DFT results

Task: estimate the optB88-vdW//rev-vdW-DF2 result for Ru(CH₂CHCHCH₂)(ads) → Ru(CH₂CHCHCH)(ads) + H(ads) on the Ru(101̄1) surface (remark: this method puts whole depositions too far uphill).
Answer: reaction energy (each species adsorbed separately) -0.19 eV

Q: What does optB88-vdW//r²SCAN+rVV10 give for the reaction MoO2Cl2 → MoOCl2* + O* at a full inhibitor layer of methanethiol (bound by MeSH → CH3S* + ½ H2; 7.8 per nm²) on pristine Mo(110) (1.54 nm² cell) (remark: not checked against measurements)?
A: The reaction energy (from the separated reactants to the adsorbed products) is -1.25 eV.